r2SCAN-D4/SMD//B3LYP-D4 run on GeH₂(OH)-TeGeH₃ + Br₂ reaction in water (Ge–Te bond oxidation, cluster model of GeTe), 3 further explicit waters, etchant at 1 mol/L, multistep oxidation (remark: this method missed its lab check; in ωB97M-V/SMD it lies below a neighboring minimum, so is no barrier from that side) finished: ΔG_TS1 relative to the sum of the isolated reactants (Te–Br bond making, T = 25 °C) = 29.6 kJ/mol
ωB97M-V/SMD//B3LYP-D4 run on Si-N bond breaking by acid hydrolysis (H₃O⁺ in water, Si3N4 cluster model Si(NH₂)F₂-NH₂), 3 further explicit waters, etchant at 1 mol/L, associative path (remark: this method missed its lab check; no saddle was found, so a constrained structure stands in for it; in ωB97M-V/SMD it lies below a neighboring minimum, so is no barrier from that side) finished: ΔG_TS1 relative to the sum of the isolated reactants (Si–O bond making, T = 25 °C) = 28.3 kJ/mol
LC-ωPBE-D3(BJ)/SMD//B3LYP-D4 run on aqueous cleavage of the Si-O bond of SiF2-O in the ring SiF2O(SiH2O)2 (a cluster model of strained SiO2) by F⁻, 3 further explicit waters, etchant at 1 mol/L, associative path (remark: this method missed its lab check; in ωB97M-V/SMD it lies below a neighboring minimum, so is no barrier from that side) finished: ΔG_TS1 relative to the sum of the isolated reactants (Si–F bond making, T = 25 °C) = 14.7 kJ/mol
LC-ωPBE-D3(BJ)/SMD//B3LYP-D4 run on acid hydrolysis of the Si–O bond in Si(OH)₃-OPO(OH)₂ (a cluster model of phosphosilicate glass) by H₃O⁺ in aqueous solution, 3 further explicit waters, etchant at 1 mol/L, associative path (remark: this method missed its lab check; in ωB97M-V/SMD it lies below a neighboring minimum, so is no barrier from that side; probably too high, as the hydronium must stay beside the bond) finished: ΔG_TS1 relative to the sum of the isolated reactants (Si–O bond making, T = 25 °C) = 43.5 kJ/mol, ΔG of TS2 vs. separated reactants (H transfer, 25 °C) = 49.7 kJ/mol, Gibbs free energy change from the isolated reactants to transition state 3 (silicon–oxygen bond scission) at 25 °C = 57.0 kJ/mol